First-principles data

[HSE06 hybrid DFT] orthorhombic Cs₃NaTe₄ (Immm, #71), uniaxial strain ∥ [001]: -1.6%: atomic volume = 49.6 A^3/atom